Calculated properties

| Compound | Space group | Functional | Volume [Å³/atom] |
|---|---|---|---|
| InLaAlSr | P4mm, no. 99 | LAK | 31.8 |